First-principles data

chlorinated monoclinic HfO2(-111), with 2.3 terminal Cl and 6.9 bridging Cl per nm², reaction Ru(dmbd)(CO)3 → Ru(dmbd)(CO)2* + CO (Ru(dmbd)(CO)3 = tricarbonyl(2,3-dimethylbutadiene)ruthenium), 1.31 nm² cell, gas at 10 Pa by transition-state theory on r2SCAN+rVV10 (remark: this method missed its lab check on sticking probabilities; includes the strain of a crowded layer) → log10(net TOF / s⁻¹) at 150 °C, without competing reactions -14.3, log10(net TOF / s⁻¹) at 250 °C, without competing reactions -11.6, log10(net TOF / s⁻¹) at 350 °C, without competing reactions -9.7, log10(net TOF / s⁻¹) at 450 °C, without competing reactions -8.4